Computed values

## clean Cu(111) vs. a-Si$_{3}$N$_{4}$ bearing 4.3 NH$_{2}$/nm² and 4.3 NH/nm², initial uptake of tetrakis(tert-butoxo)hafnium after the inhibitor 3-hexyne (100 Pa; a layer with a one-molecule gap in each cell wherever it stays), precursor pressure of 10 Pa
transition-state theory on r2SCAN+rVV10 (no better than guessing on published processes) results
remark: this method missed its lab check on sticking probabilities; first steps on ideal surfaces, not a film's selectivity; one patch of a glass that a learned potential made; the slab has a lower form; this approach missed its lab check on selectivity; uptake on Cu(111) is rough
log10 of the uptake rate ratio of Cu(111) to Si$_{3}$N$_{4}$ at 250 °C: -13.8
log10 of the uptake rate ratio of Cu(111) to Si$_{3}$N$_{4}$ at 350 °C: -11.3